Simulation summary

According to PBEsol on HSE06 geometries, an O vacancy with added 2 F (charge 0; 1.5 Å into the amorphous Si4O5N2 from the interface; nearest its centre are Si at 1.2 Å, F at 1.4 Å and O at 1.6 Å) in a stack of Si4O5N2 on (001) silicon (remark: atoms' shifts narrowly missed their lab check; one small model of the interface) has a defect-induced Si 2p BE shift in the initial-state approximation (one atom, 3.2 Å from the defect center) of -0.04 eV, a defect-induced O 1s BE shift in the initial-state approximation (one atom, 3.4 Å from the defect center) of -0.05 eV, a defect-induced Si 2p BE shift in the initial-state approximation (one atom, 3.5 Å from the defect center) of -0.09 eV, a defect-induced N 1s BE shift in the initial-state approximation (one atom, 3.8 Å from the defect center) of 0.04 eV, a defect-induced Si 2p BE shift in the initial-state approximation (one atom, 4.1 Å from the defect center) of 0.04 eV and a defect-induced O 1s BE shift in the initial-state approximation (one atom, 4.1 Å from the defect center) of -0.02 eV.
At the DD-RSH-CAM level, W in an interstitial position (W_i) in ordered AlSb0.5As0.5 (space group #115) (an ordered alloy) (remark: a lower state may be missing; spin-orbit coupling matters here, and is left out; less sure for a partly filled d or f shell; this method missed its lab check) shows an E(+/0) - E_VBM of 0.93 eV and an E_CBM - E(+/0) of 0.50 eV.
According to r²SCAN+rVV10, the reaction CdI2* → Cd vacancy + CdI2(g) at a top Cd atom (originally bonded to 7 F) on CdF2(111) (1.50 nm² cell) (remark: not checked against measurements; a state may be metastable) has an E_des(etch product) of 4.55 eV.
At the ωB97M-V//r²SCAN+rVV10 level, SiMe3Cl adsorbed on α-quartz SiO2(0001) with 9.7 F per nm² (coverage 0.70 per nm², intact) (remark: not checked against measurements) shows an Ead (negative values indicate attraction to the surface) of -0.33 eV.
According to r²SCAN+rVV10//rev-vdW-DF2, NO adsorbed on CO-precovered Rh(111) with 9.9 CO per nm² (1.01 nm² cell) (remark: the same calculation in rev-vdW-DF2 missed its lab check on clean surfaces; the slab's lower magnetic state isn't used) has an adsorption energy, with more negative values meaning stronger binding of -2.22 eV and a change in adsorption energy relative to the clean surface (positive = weaker binding) of 0.55 eV.
According to r²SCAN+rVV10, the band of the rock of CH2 bonded to two C (mixed with the rock of CH3 bonded to C; one mode per cell) at the reacting site after the step N-H* + Ru(EtCp)(dmpd) → N-Ru(EtCp)* + Hdmpd (dmpd = 2,4-dimethylpentadienyl) on β-Si3N4(0001) with 6.0 NH2 and 6.0 NH per nm² (1.5 nm² cell) (remark: such values missed their lab check in r2SCAN+rVV10; the product may have lower forms) has a harmonic vibrational frequency of 788 1/cm and a harmonic wavenumber with deuterium substituted for hydrogen of 607 1/cm.
According to r²SCAN, Ni in an interstitial position (Ni_i) in cubic Y2O3 (space group #206) (remark: may be far off, from a poor partition) has a Bader charge of the Ni atom in charge state -2 of -0.36 e.
At the RPBE at r²SCAN's lattice level, interstitial H next to interstitial H in 3C-SiC (space group F-43m) (3C polytype, charge 0, Cs symmetry, local vibrational mode: the 2nd highest of 5, mainly a stretch of Si-H) shows a harmonic frequency of 2178 1/cm.